Compound  Space group  Case  Theory  Remark  Average electron effective mass [m_e]
ordered Hf₀.₅Zr₀.₅Se₂  -  ultrathin sheet, -1.2% uniaxial strain in its plane, at right angles to a shortest lattice vector  DFT-PBE  doubtful: the gap is so narrow that the bands may be inverted  0.28
KCr₃O₈  C2/m  -  DFT-PBE  -  1.12